Calculated properties

## monoclinic HfO2 (P2_1/c, no. 14), B_i center, charge +1, C1 symmetry, local vibrational mode: the 2nd highest of 2, an asymmetric O-B-O stretch
r²SCAN results
remark: its lab check passed, but had no case like this
harmonic vibrational frequency: 999 cm^-1
harmonic vibrational frequency with the defect's ¹¹B replaced by ¹⁰B: 1032 cm^-1
harmonic vibrational frequency with ¹⁸O substituted for ¹⁶O at an O site 1.43 Å from the defect B atom: 987 cm^-1

## Si(100)-(2×1) with coadsorbed NH2 and H (one pair per dimer, all NH2 along one edge of the dimer row), gain peak (mostly the Si-H stretch of SiH bonded to three Si) in the infrared difference spectrum (after less before, reacting groups only, field normal to the surface, 20 cm-1 line width) of the step N-H* + SiMe3(NMe2) → N-SiMe3* + HNMe2, 1.2 nm² supercell
r2SCAN+rVV10 results
remark: the product may have lower forms
harmonic frequency: 2149 cm^-1

## 4H-CSi, B_C–H_i pair, 4H polytype, charge 0, Cs symmetry, local vibrational mode: the 2nd highest of 2, a bend or wag of H across its bond to B
PBEsol at r2SCAN's lattice results
harmonic vibrational frequency: 1372 cm^-1

## α-quartz SiO2 (P3221), interstitial B, charge +1, C1 symmetry, local vibrational mode: the 3rd highest of 3, mainly a stretch of O-B, in a phonon gap
RPBE at r2SCAN's lattice results
remark: its lab check passed, but had no case like this; the structure may be metastable in r2SCAN; may lie within the host's longitudinal optical band
harmonic vibrational frequency: 891 cm^-1

## θ-Al2O3, F_O–H_i pair, charge 0, at a 3-fold site of O, C1 symmetry, local vibrational mode: the 2nd highest of 3
r²SCAN results
harmonic vibrational frequency: 1698 cm^-1
harmonic wavenumber with deuterium substituted for the hydrogen atom of the defect: 1221 cm^-1

## β-phase Si3N4 (0001) surface with areal densities of 6.0 NH2/nm² and 6.0 NH/nm², band of the N-H stretch of hydrogen-bonded NH2 bonded to Hf and Si (one mode per cell) at the reacting site after the step N-H* + Hf(OMe)4 → N-Hf(OMe)3* + MeOH, 1.5 nm² supercell
r2SCAN+rVV10 results
remark: such values missed their lab check in r2SCAN+rVV10; the product may have lower forms
harmonic frequency: 3334 cm^-1
harmonic frequency with H replaced by D: 2421 cm^-1

## H-passivated Ge(100)-2×1 surface made up of H–Ge–Ge–H dimers, band of the umbrella of CH3 bonded to N (2 modes per cell) at the reacting site after the step Ge-H* + SiMe3(NMe2) → Ge-NMe2* + SiHMe3, 1.3 nm² supercell
r2SCAN+rVV10 results
remark: the product may have lower forms
ω_harm (intensity-weighted mean): 1436 cm^-1
harmonic frequency with H replaced by D: 1071 cm^-1